Computed values

Si$_{0.5}$Ge$_{0.5}$(100)-(2×1) with one F per dimer atom, etch step F2(g) → F (on a further Ge) + F (on its neighbour Ge and a further Ge), with the surface's Ge-Ge parted (the first reaction of F2 near the Si-Ge back bond of (*Ge)(*Si)SiF2; once the site has reacted with 1 F2), Si site starting with two Si–F bonds (1.59, 1.59 Å), one Si–Si bond (2.34 Å) and one Si–Ge bond (2.38 Å), 1.22 nm² periodic cell by HSE06-D3(BJ)//r2SCAN+rVV10 (remark: r2SCAN+rVV10 missed its lab check on barriers; another bond may react more easily; one random arrangement of the alloy; the saddle may be that of another motion) => activation energy from the adsorbed state 0.07 eV, transition-state energy relative to the separated reactants 0.04 eV, activation energy of the reverse reaction 4.38 eV, E$_a$,overall (largest rise from any state to a later one) 0.07 eV